Formula, Symmetry, Case, Theory, Calculated band gap [eV]
CsPbBr3, "Pm-3m, cubic", at the lattice parameters of CsPbI3, HSE06@PBE, 2.7